Computed values

1. La4Se5Sr(100) (space group I4/mmm, tetragonal), film 8.5 angstroms in thickness: DFT-HSE06 mean density of states in a window of roughly ±0.2 eV centred on E_F 0.413 states/eV per atom
2. GaAlNP (space group Pmc21), O substituting for N, 1 in 8: DFT-HSE06 calculated maximum gap around the Fermi energy 0.911 eV, calculated HOMO-LUMO gap 0.000 eV
3. Na3BrI2 (space group I4/mmm): DFT-PBEsol calculated E_gap 3.61 eV
4. alpha-vanadia, Fe at the vanadium position, 1 of 8 replaced: r2SCAN+rVV10 total spin magnetic moment of the cell 3 μ_B, max. atomic spin moment m_s 1.930 μ_B
5. Ag2F8GaNi (space group Cmmm, orthorhombic): PBEsol+DMFT maximum PM-phase persistent d-shell moment 1.902 μ_B, largest unscreened (instantaneous) d-shell local moment 1.928 μ_B
6. Hf2S4TaTe2 (space group P3m1, trigonal), Sb at the Te position (next to 3 Ta), 1 of 8 replaced: r2SCAN+D3(BJ) unit-cell parameter a 3.636 angstrom, c-axis lattice parameter 18.73 angstrom, mean distance between the dopant and its 3 nearest neighbours 2.851 angstrom, ΔV/V (per-atom volumes) -0.128 %
7. ordered Hf0.2Zr0.8Se2 (space group C2/m, monoclinic), neutral interstitial Se, 30-atom supercell, elemental reference states: HSE06+D3(BJ) formation enthalpy 1.76 eV
8. BeHgS2 (space group R3m, rhombohedral), neutral Hg vacancy defect, 28-site supercell: DFT-HSE06 calculated maximum gap around the Fermi energy 1.792 eV, calculated HOMO-LUMO gap 0.000 eV
9. ordered MoS1.5Se0.5 (space group Pmc2_1, orthorhombic), two-dimensional (2D) nanosheet, 1L: DFT (LDA) (remark: doubtful) EA 4.34 eV
10. O4TiW, film with its surfaces parallel to the (110) planes, film thickness ca. 7 Å, Miller indices {100} in the underlying tetragonal lattice, Se substitution at the outermost O positions: DFT-HSE06 (remark: doubtful: this k-mesh is coarse for a metal) EA 5.10 eV
11. CdHg4S2Se3 (space group Imm2), (100) surface, 6.4 Å film: DFT-PBEsol EA 4.58 eV
12. Ni5PdTe8 (space group F-43m, cubic): DFT-PBEsol mean density of states in a window of roughly ±0.4 eV centred on E_F 0.592 states/eV per atom
13. GeS2Sc4 (space group P2_1/m, monoclinic), neutral Ge vacancy defect, 28-site supercell: DFT-r2SCAN mean density of states in a window of roughly ±0.4 eV centred on E_F 0.637 states/eV per atom
14. N2Te3Y4(010) (space group C2/m, monoclinic), film 4.0 angstroms in thickness: DFT-HSE06 calculated lowest direct bandgap 2.923 eV
15. BaCu (space group R-3m, rhombohedral), Sr at the Ba position, 1 of 14 replaced: r2SCAN+SOC (remark: doubtful: it includes the strain energy of another functional's geometry) substitution energy E_sub -0.06 eV
16. BrFr2N2(010) (space group C2/m, monoclinic), film 9.9 angstroms in thickness: DFT-r2SCAN ionization energy 1.38 eV